DFT results

r²SCAN run on Cd2CuInS4 (space group I-42m) finished: magnetization M = 0.00 μ_B/atom